Simulation summary

With r2SCAN+rVV10, we obtain for the etch step (*Si)2(*SiH)Si(NH2) + H2O(g) + H2O(g) → (*Si)(*SiH)Si(NH2)(OH) + *SiH + H2O(g) (H2O breaking the Si-Si back bond, with a second H2O as the proton's relay) on Si(100)-(2×1), with one NH2 and one H on each dimer, and every NH2 on the same side of the row (1.18 nm² cell) (remark: this method missed its lab check on barriers) an activation barrier (from the adsorbed state) of 1.84 eV, a transition-state energy (relative to the separated reactants) of 0.66 eV and a reverse barrier (from the adsorbed products) of 1.56 eV.
Calculations on the etch step (*O)3Si(OH) + HF(g) → (*O)2SiF(OH) + *OH (HF breaking the Si-O back bond, with a neighbouring group of the surface as the proton's relay) on α-cristobalite SiO2(101) with a single-silanol density of 4.9 × 10^14 cm⁻² (1.63 nm² cell) with r2SCAN+rVV10 (remark: this method missed its lab check on barriers; a lower path may exist) yield an activation barrier (from the adsorbed state) of 2.06 eV, a transition-state energy (relative to the separated reactants) of 1.34 eV and a reverse barrier of 1.18 eV.
Calculations on the reaction N-H* + SiMe2(NMe2)2 → N-SiMe(NMe2)2* + CH4 (first ligand exchange) on β-Si3N4(0001) with 6.0 surface NH2 and 6.0 surface NH species per square nanometre (1.50 nm² cell) with RPBE//r2SCAN+rVV10 (remark: r2SCAN+rVV10 missed its lab check on barriers) yield an activation barrier (from the adsorbed state) of 3.40 eV, a transition-state energy (relative to the separated reactants) of 3.72 eV, a reverse barrier (from the adsorbed products) of 3.51 eV and an overall barrier (largest rise from any state to a later one, desorption included) of 3.72 eV.
With rev-vdW-DF2//r2SCAN+rVV10, we obtain for the reaction In(CH3)2* → InCH3* + CH3* (decomposition of an adsorbed fragment; the group's CH3 moves to a surface Ge atom that is three or more bonds from its site, and its In atom bonds to a surface Ge atom that is two bonds from its site) at the two atoms of one dimer (Ge-In(CH3)2 and Ge-CH3) on Ge-terminated Si(001)-(2×1), clean apart from the reaction site, with Ge as the top atomic layer (2.36 nm² cell) (remark: r2SCAN+rVV10 missed its lab check on barriers; a state with two lone dangling bonds may have a lower, spin-polarized form) an activation barrier of 0.14 eV.
With r2SCAN+rVV10, we obtain for the reaction CH3* + H* → CH4(g) (recombinative desorption) at two neighbouring top atoms (N-CH3 and N-H) on otherwise H-terminated GaN(000-1) (H on three top atoms in four, 1.05 nm² cell) (remark: this method missed its lab check on barriers; a higher saddle may lie on the way; a spin crossing wasn't calculated; the saddle covers only part of the step) an activation barrier of 3.91 eV.
Calculations on the reaction AlHMe2 → AlMe2* + H* (AlHMe2 = hydridodimethylaluminium) on TiN(100) (clean surface) (1.16 nm² cell) with rev-vdW-DF2//r2SCAN+rVV10 (remark: r2SCAN+rVV10 missed its lab check on barriers) yield an activation barrier (from the adsorbed state) of 1.78 eV and a transition-state energy (relative to the separated reactants) of -0.45 eV.
With HSE06-D3(BJ)//r2SCAN+rVV10, we obtain for the reaction O-H* + Mo(NtBu)2(NMe2)2 → O-Mo(NtBu)2(NMe2)* + HNMe2 (Mo(NtBu)2(NMe2)2 = bis(tert-butylimido)bis(dimethylamido)molybdenum) at a full inhibitor layer of aniline (bound by aniline + OH* → C6H6N* + H2O; 4.5 per nm²) on a-Al2O3 slab with 7.2 surface OH per nm² (1.11 nm² cell) (remark: not checked against measurements; a surface atom is drawn up, over an unknown barrier; crowded by its periodic images; from a constrained structure, not a true saddle; one patch of a glass that a learned potential made; the slab has a lower form) an activation barrier (from the adsorbed state) of 10.54 eV.
With HSE06-D3(BJ)//r2SCAN+rVV10, we obtain for the ligand transfer F* + SiCl2(CH3)2 → Cl* + SiFCl(CH3)2, which hands Cl to a top Hf atom (originally bonded to 5 F and 1 O) on amorphous HfO2 surface with an F coverage of 6.7 nm⁻² (1.19 nm² cell) (remark: r2SCAN+rVV10 missed its lab check on barriers; a higher saddle may lie on the way; one patch of a glass that a learned potential made; the barrier may be largely the molecule's release from another site; the surface is metastable, as it has a lower form) an activation barrier (from the adsorbed state) of 1.27 eV, a transition-state energy (relative to the separated reactants) of 0.13 eV, a reverse barrier (from the adsorbed products) of 0.99 eV and an overall barrier (largest rise from any state to a later one, desorption included) of 1.27 eV.
Calculations on the reaction O-H* + Hf(NO3)4 → O-Hf(NO3)3* + HNO3 on hydroxylated monoclinic ZrO2(-111), with 4.5 bridging OH per nm² (1.33 nm² cell) with optB88-vdW//r2SCAN+rVV10 (remark: r2SCAN+rVV10 missed its lab check on barriers; a higher saddle may lie on the way; a lower path may exist; includes a rearrangement of the surface; the adsorbed molecule has a nearly broken bond; the saddle may be that of another motion) yield an activation barrier (from the adsorbed state) of 1.59 eV.
Calculations on the ligand transfer F* + SiCl4 → Cl* + SiFCl3, which hands Cl to a top Hf atom (originally bonded to 6 F) on HfF4(100) (1.52 nm² cell) with rev-vdW-DF2//r2SCAN+rVV10 (remark: r2SCAN+rVV10 missed its lab check on barriers) yield an activation barrier (from the adsorbed state) of 0.80 eV, a transition-state energy (relative to the separated reactants) of 0.42 eV, a reverse barrier (from the adsorbed products) of 0.79 eV and an overall barrier (largest rise from any state to a later one, desorption included) of 0.80 eV.
With optB88-vdW//r2SCAN+rVV10, we obtain for the reaction PhPO3H2 → C6H6O3P* + H* (by O-H scission; PhPO3H2 = phenylphosphonic acid) on bare Ru(0001) slab (1.01 nm² cell) (remark: r2SCAN+rVV10 missed its lab check on barriers) an activation barrier (from the adsorbed state) of 0.29 eV and a transition-state energy (relative to the separated reactants) of -2.75 eV.
Calculations on the reaction Ti(NMe2)4 → Ti(NMe2)3* + NMe2* (Ti(NMe2)4 = tetrakis(dimethylamido)titanium) on bare Co(0001) slab (0.84 nm² cell) with rev-vdW-DF2//r2SCAN+rVV10 (remark: r2SCAN+rVV10 missed its lab check on barriers; crowded by its periodic images; the saddle may be that of another motion) yield an activation barrier (from the adsorbed state) of 0.50 eV and a transition-state energy (relative to the separated reactants) of -1.29 eV.
With optB88-vdW//r2SCAN+rVV10, we obtain for the reaction MoO2Cl2 → MoO2Cl2* (between the inhibitors) at a full inhibitor layer of pyridine (bound by pyridine → C5H4N* + H*; 3.8 per nm²) on bare TiSi2 (C54) (001) (1.57 nm² cell) (remark: not checked against measurements; a lower path may exist; the adsorbed precursor is ionized, so this holds only at about one per cell; the slab has a lower form; the top may be a constrained point on the way into the layer) an activation barrier (from the adsorbed state) of 0.27 eV.